DFT results

When BiTeI on HfNCl is calculated with r2SCAN+rVV10, the binding energy is 11.11 meV/Å², the spacing is 3.527 Å and the interface dipole is 0.046 eV.
We ran r2SCAN+rVV10 on PtTeSe on GaS and found that its binding energy is 13.37 meV/Å², its spacing is 3.451 Å and its interface dipole is 0.131 eV.